First-principles data

formula & space group & case & method & remark & result \\
\hline
cristobalite-like germanium diselenide & I-42d & carbon in an interstitial position ($\mathrm{C_{i}}$) & r²SCAN+rVV10 & the spin is unsure; a lower state may be missing & C local moment for q = -1 (PAW sphere) 0.16 Bohr magnetons \\
low-density amorphous InGaZnO$_4$ (4.75 g/cm³) & - & O atom (bonded to 3 In at 2.09 to 2.11 Å), defect-free, melt-quenched sample 2 & r2SCAN & such values missed their lab check; a learned potential made the glass & NQCC C_Q for ¹⁷O 4.20 MHz; asymmetry parameter η of the electric field gradient tensor 0.39 \\
hexagonal PbCuLa & P6$_3$/mmc & r²SCAN geometry & LAK & - & ballistic conductance per unit area across the (0001) plane 0.0846 ×10¹⁵ S/m²; ballistic conductance per unit area across the (10-10) plane 0.132 ×10¹⁵ S/m²; ballistic conductance per unit area across the (11-20) plane 0.135 ×10¹⁵ S/m²; ballistic conductance per unit area across the (10-11) plane 0.129 ×10¹⁵ S/m² \\
OH-terminated disordered RuO$_2$ layer on Ru(0001) at 3.8 OH/nm², modelling native ruthenium oxide & - & reaction WF6 → WF5* + F* (with further changes of bonds), 10 Pa gas pressure, 1.57 nm² cell & transition-state theory on optB88-vdW//r²SCAN+rVV10 & r2SCAN+rVV10 missed its lab check on sticking probabilities; includes a rearrangement of the surface; its electronic state is in doubt; one patch of a glass that a learned potential made; other bonds change too; the product can fall back, so it assumes a further step that takes 1 s & log10 of the net turnover frequency in s⁻¹ at 150 °C, neglecting competing reactions 3.9; log10 of the net turnover frequency in s⁻¹ at 250 °C, neglecting competing reactions 1.4; log10 of the net turnover frequency in s⁻¹ at 350 °C, neglecting competing reactions -0.7; log10 of the net turnover frequency in s⁻¹ at 450 °C, neglecting competing reactions -2.2 \\
organosilicate glass (SiCOH) in porous form (methyl:Si = 2:3, cell formula Si$_{27}$C$_{18}$O$_{45}$H$_{54}$) & - & one CO molecule, at the bottleneck of one simulation cell, centered 3.02 Å from the nearest atom of the unperturbed glass, shortest guest–host contact O···H 2.97 Å & transition-state theory on r²SCAN+rVV10 & not checked against measurements; the glass is a bond-switching model; a lower path may be missing; the top is approximate, as no saddle converged; uncertain by an order of magnitude or more; a real film may be far more permeable & decimal logarithm of the permeability P (mol m⁻¹ s⁻¹ Pa⁻¹) of that simulation cell in the dilute-gas limit at 25 °C -11.7; decimal logarithm of the permeability P (mol m⁻¹ s⁻¹ Pa⁻¹) of that simulation cell in the dilute-gas limit at 200 °C -12.1; decimal logarithm of the permeability P (mol m⁻¹ s⁻¹ Pa⁻¹) of that simulation cell in the dilute-gas limit at 400 °C -12.2 \\
quartz (silica) & P3$_2$21 & boron-for-silicon substitution paired with a vacant oxygen site ($\mathrm{B_{Si}}$–$\mathrm{Va_{O}}$), C1-symmetric defect with net charge 0 & HSE06 at r²SCAN's lattice & - & ⟨d(B–O)⟩ over 3 O neighbors of the defect B 1.363 Å \\
adsorbate-free Co(0001) surface & - & ordered monolayer of the sulfonic acid C12H26O3S (R-SO3H → RSO3* + ½ H2, R = dodecyl) & optB88-vdW on rev-vdW-DF2 geometries & this kind of calculation missed its lab check & energetically most favorable coverage on a per-molecule basis (out of 3.17, 3.81 and 4.76) 4.76 molecules/nm² \\
the C54 TiSi2(001) / 7 atomic planes of Ti-terminated rock-salt TiN(111) / C54 TiSi2(001) junction & - & listed from the bottom up, matched at 3:7:3 surface cells, strained by up to 3%, each crystal's close-packed rows turned from the last one's by 18° then 18°, with a the shortest axis and c the longest & r2SCAN & an idealized interface & interlayer separation d (TiN/upper TiSi$_2$) 2.27 Å; nearest-neighbor N-Si distance (shortest) across the upper TiN/TiSi$_2$ interface 3.31 Å; nearest-neighbor N-Ti distance (shortest) across the upper TiN/TiSi$_2$ interface 3.61 Å; nearest-neighbor Ti-Si distance (shortest) across the upper TiN/TiSi$_2$ interface 2.47 Å; shortest Ti-Ti distance (between the TiN and the upper TiSi2) 2.67 Å \\
amorphous In-Ga-Zn oxide (In:Ga:Zn = 2:1:2) & - & O atom (bonded to 1 Ga and 3 Zn; 1.88 Å from the defect) at an O vacancy holding one H (charge -1; as H on metal; the missing O was bonded to 2 In and 2 Zn; nearest metals Zn at 2.0 Å, In at 2.1 Å, In at 2.3 Å, Zn at 2.4 Å and Ga at 2.7 Å) & r2SCAN & not checked against measurements; a learned potential made the glass; it may ionize in a larger cell; metals trap two of the electrons, and in HSE06 such forms are almost never as stable as charge +1; without the cell's charged background, about 0.2 eV higher per unit of positive charge; with the core hole its sign may differ & initial-state ΔBE(O 1s) vs. the O mean in the defect-free film 0.24 eV; change in the atom's initial-state O 1s binding energy on introducing the defect -0.35 eV \\
monoclinic hafnium oxide & P2$_1$/c & arsenic-for-oxygen substitution ($\mathrm{As_{O}}$), on O bonded to 3 Hf at 2.08 Å on average, magnetization 0 μB per cell at charge +1 and 1 μB per cell at charge 0 & HISS & it has rearranged away from the named sites; a lower electronic state was found; one charge is never the lowest (negative U); such values missed their lab check & photon energy of vertical emission on electron capture at charge +1, if radiative 0.43 eV; vertical absorption energy for exciting an electron from the defect at charge 0 to the conduction band 4.24 eV \\
gaseous SbH2I⁻ & - & doublet, anion of: dihydridoiodoantimony & ωB97X-D3(BJ) & - & ZPVE 0.337 eV \\
gamma-Rh$_2$SrAs$_2$ & - & r²SCAN geometry & HSE06 + Boltzmann transport with a constant mean free path & not checked against measurements & transverse orbital magnetoresistance Δρ/ρ at Bλ = 100 T nm (averaged over three axes) 0.63 %; transverse orbital magnetoresistance Δρ/ρ at Bλ = 1000 T nm (averaged over three axes) 26 %; longitudinal orbital MR (three-axis average, field × mean free path = 100 T nm) 0.25 %; longitudinal orbital MR (three-axis average, field × mean free path = 1000 T nm) 10 % \\
S adatom on clean Ir(111) & - & surface coverage 0.98 /nm² & rev-vdW-DF2 & - & d$_{min}$(S_ads-Ir_surf) 2.31 Å \\
oxygen vacancy near the a-SiO$_2$/a-InGaZnO$_4$ interface (model 2) & - & 6.4 Å into the amorphous InGaZnO4 from interface 2, total charge 0, reaction: the O vacancy + H2 → 2 H on its cations & HISS & one path at one site in one model; an end point may not be fully relaxed; more than one step, with one saddle converged; not checked against measurements & apparent reaction barrier measured from the isolated neutral site and gaseous H$_2$ 1.44 eV \\
reaction Ti(CH3)2Cp2(g) + 3 Al(CH3)3(g) + 13/2 H2(g) → Al3Ti(s) + 2 CpH(g) + 11 CH4(g) & - & - & RPBE//rev-vdW-DF2 & this method missed its lab check, putting depositions too far uphill & reaction energy (electronic) -8.20 eV; ΔG at 200 °C with each gas at 1 bar -8.06 eV; ΔG at 300 °C with each gas at 1 bar -8.24 eV; ΔG at 400 °C with each gas at 1 bar -8.36 eV \\
Pt(111) (clean surface) & - & reaction Hf(MeCp)2Me2 → Hf(MeCp)Me2* + MeCp* (Hf(MeCp)2Me2 = dimethylbis(methylcyclopentadienyl)hafnium), supercell area of 1.07 nm² & rev-vdW-DF2//r²SCAN+rVV10 & r2SCAN+rVV10 missed its lab check on barriers; a higher saddle may lie on the way; crowded by its periodic images; its electronic state is in doubt; the saddle may be that of another motion & E$_{TS}$ relative to the separated reactants -1.67 eV \\
a-In–Ga–Zn–O with cation ratio In:Ga:Zn = 1:1:2 & - & In atom (neighbours O at 2.06, 2.09, 2.20, 2.21, 2.28 and 2.29 Å; nearest metal Ga at 2.90 Å), defect-free, melt-quenched sample 4 & LAK ΔSCF on r²SCAN geometries & not checked against measurements; a learned potential made the glass & ΔE$_B$(In 3d) with respect to the pristine-film In average -0.19 eV \\
SiH$_2$ on the Ru/Si-terminated CsCl-type RuSi(110) surface & - & - & rev-vdW-DF2 & - & d$_{min}$(Si–Ru), adsorbate Si to surface Ru 2.46 Å; shortest bond from adsorbate Si to surface Si 2.91 Å; d_Si–H of the adsorbed species 1.50 Å \\
wurtzite GaN(0001) film sandwiched between N-terminated ZrN(111) electrodes under short-circuit conditions & - & NaCl-type ZrN strained onto a film of 8 cation planes, sharp-interface monodomain model, first plane at the tail of the polarization vector & r²SCAN+rVV10 & not checked against measurements & PDOS of cation plane 7 at the Fermi level 0.0023 per eV per cation; PDOS of cation plane 8 at the Fermi level 0.018 per eV per cation \\
bare Mo(110) slab & - & Si atom (bonded to 4 Mo of the surface) of reacted SiCl2 (split into Si (on Mo) and 2 × Cl (on Mo)), at a coverage of 0.89/nm² & r²SCAN on r²SCAN+rVV10 geometries & other products may be lower & Si Bader charge (ground state) -0.34 e; Bader charge of Si with the core hole (hole charge included) -0.81 e; Bader electrons gained by the adsorbate upon core-hole creation (overestimates the charge transfer) 1.46 \\
gas-phase reaction WI6 + H2O → WI5(OH) + HI & - & - & ωB97M(2)//PBE0-D3(BJ) & not checked against measurements & reaction enthalpy change, ΔH$_{rxn}$ (298 K) -1.1 kJ mol⁻¹ \\
gas-phase dissociative electron attachment e⁻ + 1-C4H8 → allyl⁻ + CH3 & - & parent molecule: 1-butene, allyl: allyl radical & B2GP-PLYP-D3(BJ)//ωB97X-D3(BJ) & not checked against measurements & thermochemical threshold at 0 K 2.62 eV \\
Li interstitial in a-Zr$_2$Al$_2$O$_7$ & - & charge q = +1, average of all cells & r²SCAN+rVV10 on r²SCAN geometries & not checked against measurements; a learned potential made the glass & effective migration barrier over 10 Å, measured from the lowest site 2.00 eV \\
bare Ru(0001) & - & reaction HfCl4 → HfCl3* + Cl* at a full inhibitor layer of (dimethylamino)trimethylsilane (bound by SiMe3(NMe2) → SiC5H14N* + ½ H2; 1.9 per nm²), less one molecule per cell,, 1.57 nm² cell & r²SCAN+rVV10 & - & transition-state Bader charge of the reacting Hf atom 2.04 e; transition-state Bader charge of the reacting Cl atom -0.58 e \\